Simulation summary

Calculations on Hf₂Ni₃Rh₃ (Pmmm, no. 47) with r2SCAN yield a mean Hf Bader volume of 11.8 Å³, a mean Ni Bader volume of 12.7 Å³ and a mean Rh Bader volume of 16.6 Å³.
With r2SCAN, we obtain for Ti2CP (P63/mmc) a mean Ti Bader volume of 8.7 Å³, a mean C Bader volume of 13.7 Å³ and a mean P Bader volume of 19.4 Å³.